Ta2Co2InSb (I-42d) | DFT-r2SCAN | cell volume per atom: 17.2 Å^3/atom